We ran rSCAN on a 2D form of SnGeBi₄Te₈ (uniaxial strain εxx = +2%, x ∥ shortest lattice vector) and found that its EA is 4.4 eV.